Simulation summary

BaO3Po in R3c
functional: hybrid DFT (HSE06)
magnetic moment: 0.0 μB/atom

HIIn2Se3 in Cm
functional: r2SCAN+rVV10
magnetic moment: 0.0 μB/atom

PdS2Se2Zr2 in Pm
functional: DFT (r2SCAN)
magnetic moment: 0.0 μB/atom

PbSrTl in P63/mmc
functional: DFT (r2SCAN)
magnetic moment: 0.0 μB/atom

CuH3Sr in Pm-3m
functional: DFT (r2SCAN)
magnetic moment: 0.0 μB/atom

BF4H4N in P-4
functional: r2SCAN+rVV10
magnetic moment: 0.0 μB/atom

Hg4Pt5 in I4/mmm
functional: DFT (r2SCAN)
magnetic moment: 0.0 μB/atom

CaF27Lu6Rb7 in Immm
functional: DFT (r2SCAN)
magnetic moment: 0.0 μB/atom